Simulation summary

B3LYP-D4/C-PCM predicts that the first transition state in the aqueous oxidation of the Si-Si bond of SiH2(OH)-SiH3 (a cluster model of silicon) by H2O2 with NH3 (3 further explicit waters, etchant at 1 mol/L, its parts already together, multistep oxidation; at this point: Si-O forms and H transfer) has a Si-Si distance (bond to the leaving group) of 2.346 Å, a magnitude of the imaginary frequency of 777 cm-1, a Si-O distance (forming bond) of 2.504 Å and an angle between the forming bond and the bond to the leaving group of 77 degrees.